cubic lead titanate by HSE06 hybrid DFT → theoretical band gap 2.71 eV
cubic InCr3N4 (Pm-3m, #221) by DFT-LDA (remark: not the ground state) → theoretical band gap 0.00 eV
gallium(II) sulfide (GaS), two-dimensional structure, in the unit cell of GaSe by HSE06@PBE → theoretical band gap 2.06 eV
InGa2AlO6 (R3) by HSE06@PBE → theoretical band gap 4.35 eV
hexagonal VBiC2 (P6_3mc, #186), biaxially strained by +2.4% in the (0001) plane, cell otherwise fixed by DFT-LDA (remark: doubtful: so small a gap may close between the k-points) → theoretical band gap 0.09 eV
zinc blende indium phosphide, uniaxially strained by +2% along [111], zero transverse strain by HSE06 hybrid DFT → theoretical band gap 1.11 eV; vs measured: unstrained InP (sphalerite, F-43m): band gap = 1.3 eV
Y2HfNbO7 (Cm) by r2SCAN meta-GGA → theoretical band gap 0.00 eV
trigonal ScGe2SbTe5 (P3m1, #156), biaxially strained by +1.5% in the (0001) plane by HSEsol → theoretical band gap 0.61 eV